| crystal | symmetry | system | functional | remark | result |
|---|---|---|---|---|---|
| β-Si3N4(10-10) (NH2: 4.5 nm⁻², NH: 4.5 nm⁻²) | - | etch step (*N)3Si(NH2) + HF(g) + NH3(g) → (*N)3SiF + NH3(g) + NH3(g) (HF replacing NH2, with NH3 as the proton's relay), 1.32 nm² surface cell | HSE06-D3(BJ)//r²SCAN+rVV10 with a CCSD(T) cluster correction | r2SCAN+rVV10 missed its lab check on barriers | intrinsic activation barrier (referenced to the adsorbed reactants) 0.77 eV |
| AlRh | Pm-3m | vacancy-mediated Ru diffusion, solute Ru substituted for Al plus an Al vacancy as the starting pair, whose minimum-energy configuration has Ru on the Rh site, rich conditions bounded by the pure elements or by vacancies forming spontaneously, ignoring competing phases | RPBE on r²SCAN geometries | the same calculation in r2SCAN missed its lab check; an upper bound; diffusion in real samples may be far faster | activation energy for diffusion including vacancy formation in the rhodium-rich limit 1.86 eV; activation energy for diffusion including vacancy formation in the aluminum-rich limit 3.44 eV |
| the reaction Ni(EtCp)2(g) + 5 CH3CH(CH3)OH(g) → Ni(s) + 5 CH3C(CH3)O(g) + 7 C2H4(g) | - | - | rev-vdW-DF2 | this method missed its lab check, putting depositions too far uphill | ΔEel for the reaction 5.03 eV; Gibbs free energy change at 200 °C for gaseous reactants and products each at 1 bar -0.75 eV; Gibbs free energy change at 300 °C for gaseous reactants and products each at 1 bar -1.80 eV; Gibbs free energy change at 400 °C for gaseous reactants and products each at 1 bar -2.85 eV |
| (101) surface of α-cristobalite SiO2 with 4.9 Q³ silanols/nm² | - | band of the Si-O stretch of OH bonded to Ru and Si (mixed with the C-C stretch of CH2 bonded to two C; 2 modes per cell) at the reacting site after the step Ru(chd)(CO)3 → Ru(chd)(CO)2* + CO (chd = 1,3-cyclohexadiene), cell area 1.6 nm² | r²SCAN+rVV10 | such values missed their lab check in r2SCAN+rVV10; the product may have lower forms | harmonic freq. (intensity-weighted avg.) 886 cm-1; harmonic frequency ω of the deuterated analog (D for H) 840 cm-1 |
| gaseous GeMe3(SiCl3) | - | name: trimethyl(trichlorosilyl)germane | binary-encounter-Bethe (BEB) theory on G0W0 levels//ωB97X-D3(BJ) | this method missed its lab check | maximum total electron-impact ionization cross section 26.3 Å² |
| rhombohedral BaTiO3 | R3m | K on Ba's site, with the pure elements as reservoirs | rev-vdW-DF2 with HSE06 band edges | not checked against measurements | formation energy (EF = Eg/2) 3.37 eV; q minimizing the formation energy E_f(q) at EF = Eg/2 above the VBM -1 e |
| (111) surface of TiN with a full NH overlayer where the next nitrogen layer would lie | - | adsorbed product of the step N-H* + ZrCl4 → N-ZrCl3* + HCl, adsorbed at an areal density of 1.08/nm² | r²SCAN on r²SCAN+rVV10 geometries | an idealized termination; the product may have lower forms | electron work function (EWF) with adsorbate 5.24 eV |
| amorphous InGaZnO_x (In/Ga/Zn molar ratio 1/1/2) | - | 10 O atoms (those within 4 Å of the defect) at interstitial H (charge -1; as H on metal; nearest metals Zn at 1.7 Å, Zn at 1.8 Å, Zn at 2.8 Å, Zn at 3.0 Å and In at 3.0 Å) | r2SCAN meta-GGA | not checked against measurements; a learned potential made the glass; usually not the lowest form at this charge; without the cell's charged background, about 0.2 eV higher per unit of positive charge | mean initial-state ΔEB(O 1s) relative to the same atoms with no defect -0.19 eV |
| Ti3SiC2 | P63/mmc | Fe substituting for Si (Fe(Si)) | r2SCAN meta-GGA | - | net Bader charge of iron -0.55 e; local magnetic moment on Fe 2.65 Bohr magnetons; defect relaxation volume 2.8 Å3; closest Fe-Ti contact 2.73 Å; closest Fe-Si contact 2.82 Å |
| ZrO2(-111) (monoclinic, hydroxylated, bridging OH at 4.5 nm⁻²) | - | Ta atom (bonded to 5 N, and to O of the surface) of intact adsorbed Ta(NMe2)5, adsorbed at an areal density of 0.75/nm² | r²SCAN+rVV10 | at best metastable, as a reacted form is lower; a bond of the surface opens | shortest Ta–N bond length 2.01 Å; Ta-N bond length (max) 2.13 Å; interatomic distance of the Ta-O bond (adsorbate to substrate) 2.19 Å; z coordinate relative to the highest non-hydrogen atom of the slab without adsorbate 2.9 Å |
| interstitial O near the interface of orthorhombic HfO2(100) on amorphous SiO2 | - | 5.6 Å into the orthorhombic HfO2 from interface 2, bonded to 3 Hf + 1 O at charge 0, bonded to 3 Hf at charge -2 | HSE06 hybrid DFT | one site in one model; this method missed its lab check | (0/-2) charge transition level above the VBM of orthorhombic HfO2 2.37 eV; (0/-2) transition level below the conduction band minimum of orthorhombic HfO2 3.67 eV; Et − Ev (0/-2), a-SiO2 2.76 eV; trap depth below the conduction band of amorphous SiO2, 0/-2 transition 4.71 eV |
| Mo | Im-3m | ordered alloy with P on 1 of 16 Mo sites, neutral Mo15P cell of symmetry Pm-3m, in tension along [100], other stresses relaxed | r2SCAN meta-GGA | - | lateral strain ε_lat normal to the plane containing the load axis and [010] at 15% longitudinal tensile strain -4.7 % |
| gallium zinc oxide (amorphous, 1 Ga per 2 Zn) | - | O atom (neighbours Ga at 1.84 Å (which has 4 O), Zn at 1.92 Å (4 O), Zn at 1.92 Å (4 O)), pristine structure from quench run 6, 1 eV line broadening, absolute energy scale set by the measured peak of ZnO | r²SCAN with a full core hole | such values missed their lab check; a learned potential made the glass | O K-edge absorption onset at a cross section of 0.25 Mb 532.09 eV; centre of gravity of the oxygen K-edge X-ray absorption spectrum over 528–548 eV 538.63 eV; location of the 1st of 2 maxima in the O K-edge absorption cross-section 534.5 eV; energy of the 2nd of 2 peaks in the O K-edge XANES 538.6 eV |
| amorphous InGaZnO_x (In/Ga/Zn molar ratio 1/4/1) | - | Zn atom (bonded to 5 O at 1.94 to 2.23 Å), pristine, quenched model 6 | r2SCAN meta-GGA | such values missed their lab check; a learned potential made the glass | QCC C_Q for Zn-67 13.0 MHz; η (EFG) 0.54 |
| excess nitrogen atom in a-Ti37Al27C36 | - | averaged over cells, 50% occupancy of the most stable site in equilibrium with ideal N2 gas | r2SCAN meta-GGA | not checked against measurements; the glass itself settled at a site, which makes this unsure; a cell of the glass isn't fully settled; a most stable site has a host atom moved to another place, and a lower one may have been missed; a learned potential made the glass | lg(p_gas/bar) at 25 °C -73.1; lg(p_gas/bar) at 100 °C -56.6; lg(p_gas/bar) at 400 °C -27.4 |
| gaseous InHF | - | name: fluorohydridoindium | binary-encounter-Bethe (BEB) theory on G0W0 levels//ωB97X-D3(BJ) | this method missed its lab check | maximum total electron-impact ionization cross section 5.99 Å² |
| loss of SiH3 from adsorbed SiH3N(CH3)2, giving N(CH3)2* and SiH3*, on Si-terminated CoSi2(111) already carrying 6.3 CH2CHCH2 per nm² | - | surface cell area 1.12 nm² | harmonic transition-state theory on r²SCAN+rVV10//rev-vdW-DF2 | the same calculation in rev-vdW-DF2 missed its lab check on clean surfaces' barriers; the barrier may be too high, as the path starts above the reactants' lowest state; the surface itself rearranges; the layer rearranges into a higher form than its reference, and a lower one may exist; the search may have missed a lower arrangement of the layer; the barrier may be too low, as DFT didn't follow the whole path; a lower path may have been missed; may be too fast, as any rise to the separated fragments isn't counted | log10(sr) at 300 °C, with sr the reactive sticking coefficient without blocking by the layer -71.2 |
| gas-phase dissociative ionization e⁻ + SeCl(NHtBu) → Se(NHtBu)⁺ + Cl + 2 e⁻ | - | - | r²SCAN-D4//ωB97X-D3(BJ) | not checked against measurements | thermochemical threshold at 0 K 10.33 eV |
| reaction Ni(acac)2* → Ni(acac)* + acac* on Ni/Si-terminated NiSi(111) precovered with 5.2 Cl per nm² | - | 1.54 nm² cell, acac: acetylacetonate | harmonic transition-state theory on optB88-vdW//rev-vdW-DF2 | the same calculation in rev-vdW-DF2 missed its lab check on clean surfaces' barriers; the layer rearranges into a higher form than its reference, and a lower one may exist; the search may have missed a lower arrangement of the layer; a lower path may have been missed; any barrier to entering the layer is left out; the saddle is mainly another motion than the bond's breaking; may be too fast, as any rise to the separated fragments isn't counted; DFT didn't follow the whole path | log10(sr) at 300 °C, with sr the reactive sticking coefficient without blocking by the layer 0.0 |
| lanthanum-doped antipolar orthorhombic Pbca HfO2 with 12.5% of cation sites taken by La, 3.12% of O sites vacant for charge compensation and dopants filling consecutive adjacent cation planes normal to the polar-phase b axis | - | variable-cell relaxation to zero stress, Hf28La4O62 supercell | r²SCAN+rVV10 | not checked against measurements | shortest lattice parameter of the pseudocubic cell 5.083 Å; middle pseudocubic lattice parameter 5.129 Å; maximum pseudocubic lattice parameter 5.261 Å |
| amorphous InGaZnO_x (In/Ga/Zn molar ratio 3/2/1) | - | O atom (bonded to 3 In and 1 Zn; 2.48 Å from the defect) at an O vacancy (charge +2; the missing O was bonded to 1 In, 1 Ga and 2 Zn; nearest metals Ga at 2.3 Å, Zn at 2.3 Å, Zn at 2.5 Å, In at 2.6 Å and Zn at 3.1 Å) | LAK on r²SCAN geometries | such values missed their lab check; a learned potential made the glass | C_Q(¹⁷O) -1.83 MHz |
| aqueous cleavage of the Hf-O bond of Hf(OH)3-OZr(OH)3 (a cluster model of doped or mixed HfO2) by water | - | neat H₂O, hydrolytic route, 3 added explicit H₂O | LC-ωPBE-D3(BJ)/SMD//B3LYP-D4 | this method missed its lab check; includes the metal's uptake of water; the metal may hold too few waters; forms with a further bridge, which can be much lower, were left out | free energy of the pre-reaction complex with respect to the isolated reactants at 25 °C -97.6 kJ mol⁻¹; G(TS) − ΣG(isolated reactants) for Hf–O bond cleavage at 25 °C -43.9 kJ mol⁻¹; free energy of the product complex with respect to the isolated reactants at 25 °C -62.7 kJ mol⁻¹ |
| the gas-phase insertion CuI + SiCl2 → Cu(SiCl2I) | - | - | ωB97X-D3(BJ) | - | d(Cu-I) for the reacting bond of reactant 1 2.37 Å; Mayer bond index for the Cu-I bond that reacts in the first reactant 1.04; Hirshfeld charge of Cu in the first reactant 0.36 e |
| amorphous In-Ga-Zn oxide (In:Ga:Zn = 2:3:1) | - | O atom (of a hydroxyl; neighbours Ga at 1.88 Å (which has 4 O), Ga at 1.95 Å (5 O); H at 1.011 Å; 1.01 Å from the defect) at interstitial H (charge +1; as a hydroxyl; nearest metals Ga at 2.3 Å, Ga at 2.5 Å, Ga at 2.5 Å, Ga at 2.9 Å and Zn at 3.0 Å) | HSE06 on r²SCAN geometries | such values missed their lab check; a learned potential made the glass; includes a lasting rearrangement of the glass | C_Q(¹⁷O) 6.03 MHz; η (EFG) 0.16 |